DFT results

According to transition-state theory on optB88-vdW//r²SCAN+rVV10 (no better than guessing on published processes), the initial uptake of Hf(NO3)4 after the inhibitor (dimethylamino)trimethylsilane (100 Pa; a full layer wherever it stays) on bare W(110) versus amorphous Si3N4 with 4.3 NH2 and 4.3 NH per nm² (precursor at 10 Pa) (remark: r2SCAN+rVV10 missed its lab check on sticking probabilities; first steps on ideal surfaces, not a film's selectivity; one patch of a glass that a learned potential made; the slab has a lower form; this approach missed its lab check on selectivity; uptake on Si3N4 may be too high; uptake on W(110) may be too high) has a lg of the substrate-to-substrate uptake rate ratio, W(110) divided by Si3N4, T = 150 °C of 0.0, a lg of the substrate-to-substrate uptake rate ratio, W(110) divided by Si3N4, T = 250 °C of 0.5 and a lg of the substrate-to-substrate uptake rate ratio, W(110) divided by Si3N4, T = 350 °C of 1.4.